DFT results

compound; system; theory; remark; result
2H-MoS2 (P63/mmc) doped on the Mo site to Ti/(Ti + Mo) = 12.5% (2.3×10²¹ cm⁻³); bulk layered structure, periodically repeated neutral impurities, r2SCAN+rVV10 lattice of the pure host, spin-orbit coupling not included; LAK on r2SCAN+rVV10 geometries; not checked against measurements; depth of the Fermi level below the VBM (pristine host, same hole density, compensating jellium) 0.898 eV
InSb (F-43m) with Ge replacing 3.12% of the Sb atoms (4.5×10²⁰ cm⁻³); periodic impurity array (q = 0), undoped r2SCAN+rVV10 latt. params., w/o SOC; DFT-r2SCAN; not checked against measurements; "E_VBM − EF (pristine host, rigid bands, equal hole concentration) 0.200 eV; DOS(EF) of the pristine host under equivalent rigid-band hole doping 3.6e+21 per eV per cm³"